Crystal; Symmetry; Case; Method; Root-mean-square displacement of Sc along one axis at 298 K by r2SCAN [Å]
ScPt2In2; P63/mmc; element: Sc; r2SCAN, harmonic; 0.116